formula; space group; method; volume [Å³/atom]
Ga1 Pd1 Sc1; P-6m2, No. 187; PET-OMat-S (machine-learned potential); 17.7